Calculated properties

crystal	symmetry	case	method	remark	result
amorphous 2:3:1 indium-gallium-zinc oxide	-	In atom (bonded to 5 O; 3.98 Å from the defect) at an O vacancy (charge +2; the missing O was bonded to 1 In and 2 Ga; nearest metals Ga at 2.0 Å, In at 2.0 Å, Ga at 3.0 Å, Ga at 3.1 Å and Ga at 3.5 Å)	r²SCAN	such values missed their lab check, which had only other elements; a learned potential made the glass	¹¹⁵In quadrupolar coupling constant C_Q 157 MHz; quadrupolar asymmetry parameter ηQ 0.62
reaction Ni(iPr-amd)2(g) + AlI3(g) + 1/2 H2(g) → NiAl(s) + 2 CH3CH(CH3)NC(CH3)NC(CH3)CH3(g) + 3 HI(g)	-	iPr-amd: N,N'-diisopropylacetamidinate	RPBE//rev-vdW-DF2	this method missed its lab check, putting depositions too far uphill	electronic reaction energy ΔEr 1.49 eV; thermodynamic driving force as ΔG of reaction at 200 °C, each gas at 1 bar -0.92 eV; thermodynamic driving force as ΔG of reaction at 300 °C, each gas at 1 bar -1.34 eV; thermodynamic driving force as ΔG of reaction at 400 °C, each gas at 1 bar -1.76 eV
β-Si3N4 (0001) facet functionalized with NH2 at 6.0/nm² and NH at 6.0/nm²	-	Cl atom (in Cl5H5HfN3Si2; bonded to Si; Cl-Si 2.04 Å; one of 4 alike) of the adsorbed product of the step Hf-N-H* + Si2Cl6 → Hf-N-Si(SiCl3)Cl2* + HCl (earlier: HfCl4 binds at N-H and loses Cl as HCl, then NH3 replaces the grafted group's Cl with NH2, releasing HCl (three times); SiCl3 = trichlorosilyl), adsorbate coverage of 0.67 per nm²	r2SCAN ΔSCF on r2SCAN+rVV10 geometries	not checked against measurements; the product may have lower forms	Cl 2p3/2 core-electron binding energy shift (ΔCEBE) relative to Cl bound to Si in an isolated Si2Cl6 molecule -3.09 eV; Cl 2p3/2 CLS in the initial-state approximation, relative to Cl bonded to Si in isolated Si2Cl6 molecules -2.25 eV; final-state contribution to the Cl 2p3/2 core-level shift relative to Cl bonded to Si in gas-phase Si2Cl6 -0.84 eV
amorphous 1:4:1 indium-gallium-zinc oxide	-	O atom (bonded to 3 Ga; 1.70 Å from the defect) at an O vacancy holding two H (charge +2; as one H on metal and a hydroxyl; the missing O was bonded to 3 Ga; nearest metals Ga at 1.5 Å, Zn at 2.9 Å, Ga at 3.0 Å, Ga at 3.0 Å and Ga at 3.0 Å)	r²SCAN	such values missed their lab check; a learned potential made the glass; includes a lasting rearrangement of the glass; the sign means little, as η is near 1	¹⁷O NMR quadrupolar coupling parameter C_Q -4.14 MHz; quadrupolar asymmetry parameter ηQ 0.94
C2H5 adsorbed on Ru(0001) precovered with 11.8 F per nm²	-	1.02 nm² cell	optB88-vdW//rev-vdW-DF2	the same calculation in rev-vdW-DF2 missed its lab check on clean surfaces; the layer rearranges into a higher form than its reference, and a lower one may exist	ΔEf [CH4(g)/H2(g) reference] 1.59 eV; adsorption energy relative to that on the clean surface (positive = destabilized) 0.76 eV
SiF3CH3(ads) → SiF2CH3(ads) + F(ads) on Ti5Si3(0001) with mixed Si/Ti termination	-	-	rev-vdW-DF2	this method missed its lab check; the program warned about an electronic state	Ea from the adsorbed reactant 0.03 eV; saddle-point energy with respect to the gaseous reactant -1.35 eV
one Cd atom on a free-standing octahedral (1T) PtS2 monolayer missing one S atom from its upper face	-	-	HSE06+rVV10 on r2SCAN+rVV10 geometries	not checked against measurements; assumes that the spin changes freely	penetration barrier from above, relative to the landing site 2.47 eV; activation energy for passing through the sheet from below, starting from the landing site 1.34 eV
Cu occupying W sites at the coincidence-lattice interface of tetragonal WSi2(110) against Ta-terminated TaN(0001) (WC structure)	-	one solute per 0.71 nm² of interface, lattice-matched at 4:9 surface cells with a 0.2° twist, mismatch strain of 3.1% and 2.3% taken up by TaN	PBEsol	the same calculation in r2SCAN missed its lab check; an idealized interface, with no sites tried inside the TaN; the conductor would break within itself first	Δ(2γ_int) per solute atom in the Rice-Wang model, solute on the TaN fracture surface (negative = embrittling) 0.48 eV
Al(CH3CH(CH2)CH3)2F adsorbed on Al-terminated Ni2Al3(10-11)	-	-	rev-vdW-DF2	-	ΔZPE of adsorption -0.05 eV; net charge of the adsorbed species by Bader analysis -0.51 e; work function shift on adsorption at 1 adsorbate per 1.93 nm² 0.05 eV; highest harmonic wavenumber of the adsorbate 2992 cm-1
crystalline InGaZnO4 (R3m) at a substitutional B doping level of 1.4×10²¹/cm³ (In-site fraction 11.1%)	-	gallium and zinc occupying different crystal layers, neutral dopant superlattice, r2SCAN cell parameters of the undoped host, site symmetry m (Cs), SOC excluded	HSE06 on r2SCAN geometries	not checked against measurements; another form is close in energy, and other methods may prefer it	relative conduction band velocity at EF assuming one electron per dopant (doped over undoped, with the dopant-array band-folding correction) 0.95; spectral weight retained by the unfolded CB at the energy that one electron per dopant would fill it to 88 %; site-projected CB weight on B (at the filling level for 1 electron/dopant) 0.7 %; contribution of the replaced host atom to the conduction band before doping, at the Fermi level for one electron per dopant 2.9 %
dissociation of adsorbed NH2NH into adsorbed NH2N and H on Pt(111)	-	-	harmonic transition-state theory on RPBE//rev-vdW-DF2	-	log10(kf/s⁻¹) at 200 °C 1.4; log10(kf/s⁻¹) at 300 °C 3.5; log10(kf/s⁻¹) at 400 °C 5.0; 300 °C reverse rate constant per site at unit coverages, log10(k/s⁻¹) 1.0
Al4Sb3As	P-43m	Ba on Al's site, an ordered alloy	r2SCAN+rVV10	-	d_min(Ba–As), q = +1 2.96 Å; Ba off-site displacement, q = +1 1.04 Å; d_min(Ba–As), q = 0 2.99 Å; Ba off-site displacement, q = 0 0.99 Å; d_min(Ba–As), q = -1 3.07 Å; Ba off-site displacement, q = -1 0.90 Å